DFT results

Calculations on sulfur substituting for oxygen (S_O) in bixbyite In2O3 (charge +3, spin 1/2, about C1 symmetry, nucleus: In with 5 O at 2.07 to 2.25 Å and 1 S at 2.63 Å, 2.63 Å from the atom with the most spin) with DFT-HSE06 (remark: this charge is never the stable one) yield a ¹¹⁵In nuclear quadrupole coupling constant of 235 MHz, a ηQ of 0.23, a spin-up minus spin-down electron count in the atom's Voronoi cell of -0.002 electrons, an integrated s spin density inside the atomic PAW sphere of -0.004 electrons, an integrated p spin density inside the atomic PAW sphere of -0.004 electrons and an atomic d spin population ρd (PAW sphere) of 0.003 electrons. With r2SCAN on HSE06 geometries, we obtain for the gallium-nitrogen pair (Ga_Zn–N_O) in InGaZnO4 (P2/m, monoclinic) (Ga and Zn ordered in rows, charge +1, spin 1/2, on the O site with 2 Ga and 2 Zn at a mean 2.03 Å, about Cs symmetry, nucleus: In with 6 O at 2.14 to 2.22 Å, 3.22 Å from the atom with the most spin) a ¹¹⁵In nuclear quadrupole coupling constant of 130 MHz and a spin-up minus spin-down electron count in the atom's Voronoi cell of -0.002 electrons.